First-principles data

| crystal | space group | case | theory | relative energy ΔE of the half-Heusler structure (RPA) [meV per atom] | abs(E<sub>RPA</sub> − E<sub>RPA</sub>(half-Heusler)) [meV per atom] |
|---|---|---|---|---|---|
| NaLiTe | P4/nmm | type: half-Heusler | the RPA on a second structure type (on r2SCAN's orbitals) | 70 | 70 |